Simulation summary

w-boron nitride in P63mc, hexagonal by PBE -> lattice constant a 2.555 Å, cell parameter along the c axis 4.225 Å, calculated density 3.450 g/cm^3, mean nearest-neighbor separation 1.567 Å; vs measured: a = 2.55, c = 4.215 Å (wurtzite (B4), X-ray powder diffraction), density 3.48 g/cm³ (wurtzite, 300 K)
MoSSe, isolated sheet by PBEsol -> lattice constant a 3.158 Å, mean nearest-neighbor separation 2.449 Å, thickness d from the bottommost to the topmost atom 3.344 Å
MoSeO4 in P2/m, monoclinic, 5 GPa by PBEsol -> lattice constant a 4.563 Å, cell length b 3.221 Å, cell parameter along the c axis 4.567 Å, calculated density 5.910 g/cm^3, mean nearest-neighbor separation 1.963 Å, shortest Se–neighbor distance in the first coordination shell 2.008 Å
Ag2In2SSe3 in C2, -2.25% uniaxial strain along [100] by LDA -> lattice constant a 12.72 Å, cell length b 6.026 Å, cell parameter along the c axis 5.932 Å, calculated density 5.834 g/cm^3, mean nearest-neighbor separation 2.500 Å, shortest S–neighbor distance in the first coordination shell 2.441 Å